First-principles data

With HSE06, we obtain for Mg2La4HgSn (space group Pmmm, no. 47) a Debye temperature from elastic wave velocities of 208.8 K.
Calculations on Ti3W5O16 (space group P1, no. 1) with SevenNet-0 (machine-learned potential) (remark: doubtful: it relaxed to a cell whose proportions differ from the given one's by over 8%) yield a Debye temperature from elastic wave velocities of 365.0 K.
Calculations on HfMoO5 (space group C2/c, no. 15) with CHGNet 0.3.0+D3(BJ) (machine-learned potential) yield a Debye temperature from elastic wave velocities of 265.4 K.
With PET-MAD-S 1.6 (machine-learned potential), we obtain for Cd2Ge2P3As (space group C2, no. 5) a Debye temperature from elastic wave velocities of 305.9 K.
With MACE-MPA-0 (machine-learned potential), we obtain for FeCoNi3Pt3 (space group C2/m, no. 12) a Debye temperature from elastic wave velocities of 375.0 K.
Calculations on Zr2TiC2 (space group C2/m, no. 12) with PBEsol yield a Debye temperature from elastic wave velocities of 609.9 K.
With PET-OMat-S (machine-learned potential), we obtain for Sc3BiSe6 (space group P21/m) a Debye temperature from elastic wave velocities of 239.5 K.
With MACE-MPA-0 (machine-learned potential), we obtain for Zr3GaSe (space group Cmcm, no. 63) (remark: doubtful: it relaxed to a cell whose proportions differ from the given one's by over 8%) a Debye temperature from elastic wave velocities of 302.2 K.
With PET-MAD-S 1.6 (machine-learned potential), we obtain for Ga5NP4 (space group Imm2, no. 44) a Debye temperature from elastic wave velocities of 453.9 K.
With MACE-MPA-0 (machine-learned potential), we obtain for Sc8Ni6InSn (space group P2/m) a Debye temperature from elastic wave velocities of 279.2 K.
Calculations on Cu2CdSiSe4 (space group Aem2, no. 39) with PET-MAD-S 1.6 (machine-learned potential) yield a Debye temperature from elastic wave velocities of 224.5 K.
Calculations on InAlSe2 (space group P-1, no. 2) with PBEsol yield a Debye temperature from elastic wave velocities of 176.9 K.
With PBEsol, we obtain for Mg2Zn3Se5 (space group I-4m2, no. 119) a Debye temperature from elastic wave velocities of 254.0 K.
Calculations on Ca2MgPAs (space group Cmc21, no. 36) with PBEsol yield a Debye temperature from elastic wave velocities of 378.6 K.
With PBEsol, we obtain for Tl2SeI4 (space group I4/mmm, no. 139) a Debye temperature from elastic wave velocities of 107.1 K.
Calculations on NiAuSn8Sb10 (space group Cmmm, no. 65) with PET-OMat-S (machine-learned potential) yield a Debye temperature from elastic wave velocities of 162.1 K.
Calculations on Sn3AsTe2 (space group C2/m, no. 12) with PBEsol yield a Debye temperature from elastic wave velocities of 197.0 K.
Calculations on CoCuSnBi (space group P3m1, no. 156) with PBEsol yield a Debye temperature from elastic wave velocities of 266.9 K.
With PET-MAD-S 1.6 (machine-learned potential), we obtain for ZnCd4Se4S (space group I-4, no. 82) a Debye temperature from elastic wave velocities of 204.3 K.
Calculations on Mg4ZnSTe4 (space group P1, no. 1) with SevenNet-l3i5 (machine-learned potential) yield a Debye temperature from elastic wave velocities of 214.3 K.
Calculations on Fe2PtNi5 (space group Pbam, no. 55) with MACE-MPA-0 (machine-learned potential) yield a Debye temperature from elastic wave velocities of 445.9 K.
Calculations on V4CrW (space group P2/m) with SevenNet-l3i5 (machine-learned potential) yield a Debye temperature from elastic wave velocities of 329.6 K.
Calculations on VRh5 (space group Cmmm) with PBEsol yield a Debye temperature from elastic wave velocities of 525.9 K.
Calculations on Cu7Al3 (space group C2/m) with PBEsol yield a Debye temperature from elastic wave velocities of 377.2 K.
Calculations on Cs2PdTeSe (space group Pmc21, no. 26) with HISS yield a Debye temperature from elastic wave velocities of 111.3 K.
With r2SCAN, we obtain for Rb2GeClBr3 (space group Immm) a Debye temperature from elastic wave velocities of 159.2 K.
With HSE06, we obtain for TiSi (space group C2/c, no. 15) a Debye temperature from elastic wave velocities of 657.0 K.
With PBEsol, we obtain for Sr3MgPd3 (space group Cmcm, no. 63) a Debye temperature from elastic wave velocities of 226.1 K.
Calculations on Tl2CSe3 (space group C2/c, no. 15) with PET-OMat-S (machine-learned potential) (remark: doubtful: it relaxed to a cell whose proportions differ from the given one's by over 8%) yield a Debye temperature from elastic wave velocities of 78.28 K.
Calculations on TaAg3Pt5 (space group Imm2, no. 44) with PET-OMAD-S (machine-learned potential) yield a Debye temperature from elastic wave velocities of 264.5 K.
Calculations on MgTiIrPt (space group I-4m2) with PBEsol yield a Debye temperature from elastic wave velocities of 362.9 K.
Calculations on CsRbV2N4 (space group F-43m) with MACE-MPA-0 (machine-learned potential) yield a Debye temperature from elastic wave velocities of 318.7 K.